NaBeSb (P63/mmc, #194) | r²SCAN+rVV10 | theoretical density: 3.74 g/cc | formation energy with respect to competing phases: 5 meV per atom | cohesive energy (E_coh): 2.89 eV per atom; vs expt.: density 3.71 g/cm³ (Ni2In type, directly measured density)
In2Te2ICl (Pm) | r²SCAN+rVV10 | theoretical density: 4.94 g/cc | formation energy with respect to competing phases: 35 meV per atom | cohesive energy (E_coh): 2.85 eV per atom
RaBaNi2O6 (Pmmn, #59) | r²SCAN+U | theoretical density: 7.04 g/cc | formation energy with respect to competing phases: 1 meV per atom
YRh3C (Pm-3m, #221) | r2SCAN | theoretical density: 9.49 g/cc | formation energy with respect to competing phases: 13 meV per atom | electronic density of states at the Fermi level N(EF): 0.09 per eV per atom
distorted perovskite CaHfS3 | r2SCAN | theoretical density: 4.78 g/cc | formation energy with respect to competing phases: 30 meV per atom | cohesive energy (E_coh): 5.50 eV per atom
SrIn6Al (Fm-3m, #225) | PBEsol | theoretical density: 6.56 g/cc | electronic density of states at the Fermi level N(EF): 0.53 per eV per atom
PbTe2F10 (P-4m2) | r²SCAN+rVV10 | theoretical density: 5.30 g/cc | formation energy with respect to competing phases: 32 meV per atom | cohesive energy (E_coh): 3.64 eV per atom
LuGe2Si (Cmcm) | r²SCAN+rVV10 | theoretical density: 7.69 g/cc | cohesive energy (E_coh): 4.79 eV per atom | electronic density of states at the Fermi level N(EF): 0.279 per eV per atom
LiAsTe2 (Cc) | r²SCAN+rVV10 | theoretical density: 5.22 g/cc | formation energy with respect to competing phases: 25 meV per atom | cohesive energy (E_coh): 2.84 eV per atom
HfTi2N3 (P-3m1, #164) | r2SCAN | theoretical density: 8.55 g/cc | formation energy with respect to competing phases: 37 meV per atom | cohesive energy (E_coh): 6.91 eV per atom | electronic density of states at the Fermi level N(EF): 0.36 per eV per atom
NaBa2Bi3 (I4mm, #107) | r²SCAN+rVV10 | theoretical density: 7.14 g/cc | formation energy with respect to competing phases: 125 meV per atom | cohesive energy (E_coh): 2.98 eV per atom | electronic density of states at the Fermi level N(EF): 0.48 per eV per atom
TiMo2C2 (P-3m1) | r2SCAN | theoretical density: 7.67 g/cc | cohesive energy (E_coh): 6.75 eV per atom | electronic density of states at the Fermi level N(EF): 0.364 per eV per atom
KCu2BeS3 (Pmm2, #25) | r2SCAN | theoretical density: 3.60 g/cc | formation energy with respect to competing phases: 133 meV per atom | cohesive energy (E_coh): 3.76 eV per atom | electronic density of states at the Fermi level N(EF): 0.44 per eV per atom
Cr3GeC (Cmcm, #63) | PBEsol | theoretical density: 7.34 g/cc | electronic density of states at the Fermi level N(EF): 1.09 per eV per atom
Zn3In2Ge3N8 (Pc, #7) | r2SCAN | theoretical density: 6.36 g/cc | formation energy with respect to competing phases: 32 meV per atom | cohesive energy (E_coh): 3.94 eV per atom
MgNiN (P-6m2) | PBEsol | theoretical density: 3.96 g/cc | electronic density of states at the Fermi level N(EF): 0.49 per eV per atom
NaSn2(AsO4)3 (R-3c, #167) | r²SCAN+rVV10 | theoretical density: 4.25 g/cc | formation energy with respect to competing phases: 11 meV per atom | cohesive energy (E_coh): 4.48 eV per atom
ZrCuGeP (P4/nmm, #129) | r2SCAN | theoretical density: 6.83 g/cc | formation energy with respect to competing phases: 22 meV per atom | cohesive energy (E_coh): 4.97 eV per atom | electronic density of states at the Fermi level N(EF): 0.12 per eV per atom
KBaI3 (Pnma, #62) | r²SCAN+rVV10 | theoretical density: 4.25 g/cc | formation energy with respect to competing phases: 23 meV per atom | cohesive energy (E_coh): 3.41 eV per atom
Ca3HgO4 (P-3m1) | r²SCAN+rVV10 | theoretical density: 5.29 g/cc | cohesive energy (E_coh): 4.96 eV per atom
LiYSn (P63mc, #186) | HSE06 | theoretical density: 5.14 g/cc
TlBi (Pmma, #51) | r²SCAN+rVV10 | theoretical density: 10.85 g/cc | formation energy with respect to competing phases: 25 meV per atom | cohesive energy (E_coh): 2.43 eV per atom | electronic density of states at the Fermi level N(EF): 0.36 per eV per atom
ordered TiSb0.5P0.5 (P63/mmc, #194) | r2SCAN | theoretical density: 5.72 g/cc | formation energy with respect to competing phases: -62 meV per atom | cohesive energy (E_coh): 4.84 eV per atom | electronic density of states at the Fermi level N(EF): 0.35 per eV per atom
VReO6 (P4mm, #99) | r2SCAN | theoretical density: 5.09 g/cc | formation energy with respect to competing phases: 37 meV per atom | cohesive energy (E_coh): 5.63 eV per atom